DFT results

Task: estimate the TASK on r2SCAN geometries result for F-43m ZnTe containing 5.6×10²⁰ cm⁻³ of P_Te defects (3.12% of Te sites) (periodic array of neutral dopants, at the undoped r2SCAN+rVV10 lattice, no spin-orbit coupling) (remark: not checked against measurements).
Answer: number of free holes per dopant 1

Q: What does LAK on r2SCAN geometries give for F-43m GaAs containing 6.9×10²⁰ cm⁻³ of Ca_Ga defects (3.12% of Ga sites) (periodic array of neutral dopants, at the undoped r2SCAN lattice, no spin-orbit coupling) (remark: not checked against measurements)?
A: The number of free holes per dopant is 1.

Q: What does DFT-r2SCAN give for F-43m SiGe containing 3.7×10²⁰ cm⁻³ of Be_Ge defects (1.56% of Ge sites) (ordered alloy, periodic array of neutral dopants, at the undoped r2SCAN lattice, no spin-orbit coupling) (remark: not checked against measurements)?
A: The number of free holes per dopant is 2.

Task: estimate the HSE06 on r2SCAN+rVV10 geometries result for Ta-substituted 2H-MoS$_2$ (P63/mmc, 3.12% of Mo replaced, N_Ta = 5.8×10²⁰ cm⁻³) (bulk layered crystal, periodic array of neutral dopants, at the undoped r2SCAN+rVV10 lattice, no spin-orbit coupling) (remark: not checked against measurements).
Answer: number of free holes per dopant 1 and calculated band gap of the undoped host 1.489 eV

Task: estimate the TASK on r2SCAN geometries result for F-43m SiGe containing 3.7×10²⁰ cm⁻³ of Tl_Si defects (1.56% of Si sites) (ordered alloy, periodic array of neutral dopants, at the undoped r2SCAN lattice, no spin-orbit coupling) (remark: not checked against measurements).
Answer: number of free holes per dopant 1

Task: estimate the LAK on r2SCAN geometries result for heavily Mg-doped InAlP$_2$ (P-4m2) with 6.25% substitution on the Al sublattice (6.8×10²⁰ cm⁻³) (ordered alloy, periodic array of neutral dopants, at the undoped r2SCAN lattice, no spin-orbit coupling) (remark: not checked against measurements).
Answer: number of free holes per dopant 1

Q: What does LAK on r2SCAN geometries give for ZnSe (F-43m) with Na on 6.25% of the Zn sites (1.4×10²¹ cm⁻³) (periodic array of neutral dopants, at the undoped r2SCAN lattice, no spin-orbit coupling) (remark: not checked against measurements)?
A: The number of free holes per dopant is 1.

Task: estimate the TASK on r2SCAN geometries result for Zn-doped AlSb (F-43m, 6.25% of Al sites substituted, 1.1×10²¹ cm⁻³) (periodic array of neutral dopants, at the undoped r2SCAN+rVV10 lattice, no spin-orbit coupling) (remark: not checked against measurements).
Answer: number of free holes per dopant 1

Q: What does HSE06 on r2SCAN geometries give for 3C-SiC (F-43m) with B on 1.56% of the Si sites (7.6×10²⁰ cm⁻³) (periodic array of neutral dopants, at the undoped r2SCAN lattice, no spin-orbit coupling) (remark: not checked against measurements)?
A: The number of free holes per dopant is 1 and the calculated band gap of the undoped host is 2.223 eV.

Q: What does LAK on r2SCAN geometries give for ZnTe (F-43m) with N on 3.12% of the Te sites (5.6×10²⁰ cm⁻³) (periodic array of neutral dopants, at the undoped r2SCAN+rVV10 lattice, no spin-orbit coupling) (remark: not checked against measurements)?
A: The number of free holes per dopant is 1.

Q: What does HSE06 on r2SCAN geometries give for F-43m InSb containing 9.0×10²⁰ cm⁻³ of Mg_In defects (6.25% of In sites) (periodic array of neutral dopants, at the undoped r2SCAN+rVV10 lattice, no spin-orbit coupling) (remark: not checked against measurements)?
A: The number of free holes per dopant is 1 and the calculated band gap of the undoped host is 0.315 eV.

Task: estimate the HSE06 on r2SCAN geometries result for P-doped ZnSe (F-43m, 6.25% of Se sites substituted, 1.4×10²¹ cm⁻³) (periodic array of neutral dopants, at the undoped r2SCAN lattice, no spin-orbit coupling) (remark: not checked against measurements).
Answer: number of free holes per dopant 1 and calculated band gap of the undoped host 2.377 eV